Simulation summary

Crystal, Case, Functional, Remark, ⁶⁹Ga isotropic hyperfine coupling [MHz], Ga-69 dipolar hyperfine constant A_dip (A∥ = A_iso + 2A_dip) [MHz]
α-GaN, "Sc_Ga–Mn_Ga, charge +2, spin 1, about Cs symmetry, nucleus: Ga with 4 N at 1.92 to 2.04 Å, 3.18 Å from the atom with the most spin, mean of 2 alike", r2SCAN on HSE06 geometries, the isotropic part lacks core polarization; in a test radical the isotropic part was over 25% off the all-electron value, 26.3, 2.29